DFT results

1. Mn at the coincidence-site interface joining Ru(0001) to TiN(001), one solute atom per 1.01 nm², matched at 16:11 surface cells, rotated by 4.3°, TiN strained by 3.1% and -0.2%: DFT-r2SCAN (remark: not checked against measurements; an idealized interface, with no sites tried inside the TiN) free-surface segregation energy from a substitutional site in bulk Ru (negative if bound) (solute on the Ru fracture surface) -0.68 eV
2. bare Ti(0001) facet, reaction SiH2Cl2 → SiH2Cl* + Cl* (dissociative adsorption), 1.19 nm² cell: r2SCAN+rVV10 (remark: this method missed its lab check on barriers; no saddle was found; r2SCAN+rVV10's magnetism here may be an artefact) activation barrier (from the start of the path) 0.00 eV
3. surface step ZrF4* + AlCl3* → AlCl3F* + ZrF3* at the Al-terminated (110) facet of D0_23-type ZrAl3: rev-vdW-DF2 (remark: this method missed its lab check) activation barrier from the separately adsorbed reactants 1.23 eV
4. reaction Sc(acac)3* → Sc(CH3C(O)CHC(CH2)O)(acac)2* + H* on Al/Sc-terminated Al3Sc(111) precovered with 6.9 H per nm², 2.03 nm² cell, acac: acetylacetonate: harmonic transition-state theory on RPBE//rev-vdW-DF2 (remark: the search may have missed a lower arrangement of the layer; any barrier to entering the layer is left out; may be too fast, as any rise to the separated fragments isn't counted) log10 of the reaction probability per collision from the gas (300 °C, if the layer doesn't block it) -35.9
5. amorphous phase of In-Ga-Zn-O with 3:1:1 cation stoichiometry, O atom (neighbours Zn at 1.94 Å (which has 4 O), In at 2.13 Å (4 O), In at 2.13 Å (5 O); 3.48 Å from the defect) at an O vacancy holding one H (charge 0; as H on metal; the missing O was bonded to 2 In and 1 Zn; nearest metals In at 1.9 Å, Zn at 2.0 Å, In at 2.5 Å, Ga at 3.3 Å and In at 3.5 Å): HSE06 on r2SCAN geometries (remark: a learned potential made the glass; it may ionize in a larger cell; this form is never the stable one in HSE06) net s spin on the atom (in its PAW sphere) 0.003 electrons, net p spin on the atom (in its PAW sphere) 0.035 electrons
6. AlN, Zr substitutional on Al, charge -1, 2 unpaired electrons, no free-carrier scattering, 1e20 defects/cm³: HSE06 (partly with r2SCAN force constants) + T-matrix and Boltzmann transport (remark: the same calculation in r2SCAN missed its lab check on dopants that give free carriers; leaves out scattering by the defect's spin or reorientation; from a small supercell, whose images affect the defect strongly) mean phonon-defect scattering rate from the mass change alone (2 THz) 0.84 ns⁻¹, mean phonon-defect scattering rate from the mass change alone (3 THz) 6.2 ns⁻¹, mean phonon-defect scattering rate from the mass change alone (4 THz) 40 ns⁻¹, mean phonon-defect scattering rate from the mass change alone (6 THz) 190 ns⁻¹, mean phonon-defect scattering rate from the mass change alone (8 THz) 60 ns⁻¹, mean phonon-defect scattering rate from the mass change alone (12 THz) 63 ns⁻¹
7. reaction Ir(MeCp)(cod)* → Ir(MeCp)* + cod* on Ir(111) precovered with 1.2 (MeCp) per nm², 1.61 nm² cell, cod: 1,5-cyclooctadiene: RPBE//rev-vdW-DF2 (remark: a lower path, on which other bonds change too, may exist; DFT didn't follow the whole path) energy of the transition state relative to the gas-phase reactant 3.51 eV
8. rutile-phase GeO2 (space group P42/mnm) with 6.25% of the Ge atoms replaced by Sn (2.2×10²¹ cm⁻³), periodic array of neutral dopants, at the undoped r2SCAN lattice, no spin-orbit coupling: HSE06 on r2SCAN geometries (remark: not checked against measurements) number of free carriers per dopant in the host's bands 0.00, calculated band gap of the undoped host 3.719 eV, calculated gap between the doped cell's filled and empty bands (at the sampled k-points) 3.861 eV